[r²SCAN] Ce1 Pt1 Zn1 (Pnma): fractional change in magnetic moment per fractional change in volume = 1.96, K = 84.8 GPa
[r²SCAN] Zr3Mn3Ge2Si (P-62m): fractional change in magnetic moment per fractional change in volume = 1.02, K = 123 GPa
[r2SCAN+U] SrNi2Fe(PO4)3 (Imma): fractional change in magnetic moment per fractional change in volume = 0.04, K = 121 GPa
[r²SCAN] B6 Co12 Sc1 (R-3m): fractional change in magnetic moment per fractional change in volume = 2.10, K = 216 GPa
[r²SCAN] Mo1 Ta2 Ti1 (P4/mmm): fractional change in magnetic moment per fractional change in volume = 9.02, K = 177 GPa
[r²SCAN] Cu4 Hf1 Sc1 (P4/mmm): fractional change in magnetic moment per fractional change in volume = -0.26, K = 129 GPa
[r²SCAN] Sc2Mg3Co2 (Cmmm): fractional change in magnetic moment per fractional change in volume = 0.92, K = 56.6 GPa
[r²SCAN] Al3 Co4 Sc1 (P4/mmm): fractional change in magnetic moment per fractional change in volume = 4.93, K = 141 GPa
[r²SCAN] Ge1 Mn3 Nb2 (R-3m): fractional change in magnetic moment per fractional change in volume = 1.77, K = 126 GPa
[r2SCAN+rVV10] Ga1 Ni5 Te2 (I4/mmm): fractional change in magnetic moment per fractional change in volume = 3.48, K = 45.3 GPa
[r²SCAN] Co3InN (Pm-3m): fractional change in magnetic moment per fractional change in volume = 0.98, K = 211 GPa
[r²SCAN] Ti4In3Al (P4/mmm): fractional change in magnetic moment per fractional change in volume = 2.56, K = 102 GPa